First-principles data

2H-VSe2, neutral interstitial H atom, supercell of 24 atoms, under vanadium-rich conditions by HSE06+D3(BJ) (remark: doubtful: it includes the strain energy of another functional's geometry) -> formation enthalpy 0.1 eV
Sc3Ag3InSe8 in R-3m, neutral In-on-Sc antisite, 30-atom cell, from the pure elements by r²SCAN+D3(BJ)-ATM -> formation enthalpy 3.2 eV
Ru-Rh-Pd compound RuRh5Pd2 in #139, neutral vacant Pd site, 32-atom host supercell, chemical potentials taken from the elemental phases by PBEsol -> formation enthalpy 1.8 eV
titanium tantalum carbide TiTaC in #160, neutral vacant Ti site (site 1 of 2), 24-atom host supercell, chemical potentials taken from the elemental phases by HSE06 (remark: doubtful: it includes the strain energy of another functional's geometry) -> formation enthalpy 4.3 eV
α-PbCl2-type MnF2, neutral vacant F site (3-fold site), supercell of 24 atoms, under manganese-rich conditions by r2SCAN (remark: not the ground state) -> formation enthalpy 1.4 eV
indium gallium aluminum antimonide In3GaAl4Sb8 in #6, neutral Sb-on-In antisite (site 2 of 3), 32-atom host supercell, chemical potentials taken from the elemental phases by SevenNet-0+D3(BJ) (machine-learned potential) -> formation enthalpy 0.8 eV
Sc-Ir-Cu compound Sc3Ir2Cu in #65, neutral interstitial He atom, 24-atom host supercell, chemical potentials taken from the elemental phases by PBEsol -> formation enthalpy 2.5 eV
InAlPAs in P-4m2, neutral Al-on-P antisite, 32-atom cell, from the pure elements by PET-OMAD-S+D3(BJ) (machine-learned potential) -> formation enthalpy 3.3 eV